First-principles data

compound	symmetry	theory	result
triclinic MoTe6O6F30	P-1	G₀W₀@r²SCAN (with r²SCAN's spin-orbit coupling added)	calculated minimum direct band gap (G0W0+SOC) 5.38 eV; smallest vertical gap minus band gap by single-shot GW including spin-orbit effects 0.00 eV
tetragonal ordered Zr0.75Ti0.25Zn	P4/mmm	r2SCAN	net magnetization 0.0 μ_B/atom
Ruddlesden–Popper Ta2SrK2O7	-	r2SCAN	density ρ 6.16 g/cm3; energy above the lowest-energy combination of other phases -44 meV per atom; cohesive energy per atom 6.28 eV/atom
orthorhombic Zn2Ca3Ge3 (010)	Cmcm	r2SCAN	work function Φ 3.1 eV